DFT results

compound; symmetry; theory; enthalpy of formation [eV per atom]
monoclinic Na2Ca2Cu5O10; No. 12; r²SCAN; -1.43
tetragonal InAlN2; No. 122; r²SCAN; -0.83